compound & symmetry & case & theory & remark & result \\
\hline
BNiRh$_{2}$Sc & P4/mmm & neutral antisite rhodium on the scandium sublattice, 30 atoms per supercell, pure elements as reference & GGA-PBEsol & - & E$_{form}$ 5.20 eV \\
HfSSe & - & neutral S vacancy in a sheet, 36-atom cell, from the pure elements & SevenNet-0 (machine-learned potential) & - & E$_{form}$ 2.30 eV \\
Ge$_{4}$InPd$_{3}$Sr$_{2}$ & P$\bar{4}$m2 & neutral missing strontium atom, supercell of 30 atoms & r²SCAN & - & average nearest-neighbor outward relaxation at the defect site -0.023 angstrom; largest displacement of a host atom 0.104 angstrom \\
MnGaAlO4 & Cmcm & neutral Al vacancy, 28-atom cell & GGA-PBEsol & not the ground state & net spin magnetisation per cell 17 μB; maximum local spin moment 3.669 μB \\
CuPdRhTi & Pmmm & zirconium substitutional on titanium, substituted fraction x = 1/8 & r²SCAN & - & lattice parameter a 3.524 angstrom; b 3.848 angstrom; unit cell dimension c 4.090 angstrom; ⟨d$_{NN}$⟩ (dopant site, 12-fold coordination) 2.747 angstrom; volumetric strain based on volume per atom 1.276 % \\
NY$_{2}$ & R$\bar{3}$m & - & OFR2 & - & density of states within about 0.2 eV of the Fermi energy 0.707 states/eV per atom; mean magnitude of the group velocity on the Fermi surface 3.234 10⁵ m/s \\
tantalum pentoxide & Cmmm & - & GGA-PBEsol & - & lattice parameter a 3.845 angstrom; b 13.02 angstrom; unit cell dimension c 3.865 angstrom \\
Cs2N3Br & P4/mbm & - & GGA-PBEsol & - & C$_{33}$ 27.94 GPa; C$_{44}$ 7.86 GPa; polycrystalline Poisson's ratio ν (Hill average) 0.272; longitudinal sound velocity v$_{l}$ (polycrystalline) 2.632 km/s; polycrystalline shear wave velocity 1.474 km/s; elastic-constant Debye temperature T$_{D}$ 163.5 K \\